[optB88-vdW//rev-vdW-DF2] CO loss from Mo(CO)6* to give Mo(CO)5* and CO* on Mo(110) with a pre-existing adlayer of 9.1 CO per nm², periodic surface cell of 1.75 square nanometres (remark: the same calculation in rev-vdW-DF2 missed its lab check on clean surfaces' barriers): reaction barrier measured from the adsorbed reactant = 0.58 eV, apparent activation energy relative to the gas-phase reactant = -1.82 eV, transition-state destabilization relative to the clean surface, both energies referenced to the gas (positive = less stable) = 2.55 eV
[rev-vdW-DF2] reaction Ru(Me-amd)* → Ru* + Me-amd* on Ru(10-11), Me-amd: N,N'-dimethylacetamidinate (remark: this method missed its lab check): reaction barrier measured from the adsorbed reactant = 0.44 eV
[rev-vdW-DF2] hfac* → CF3C(O)CC(CF3)O* + H* on the Rh(111) surface, hfac: hexafluoroacetylacetonate (remark: this method missed its lab check): reaction barrier measured from the adsorbed reactant = 0.84 eV
[r2SCAN+rVV10//rev-vdW-DF2] the reaction SiH2SiH2* → 2 SiH2* on Si-terminated tetragonal MoSi2(112) (remark: the same calculation in rev-vdW-DF2 missed its lab check): reaction barrier measured from the adsorbed reactant = 0.97 eV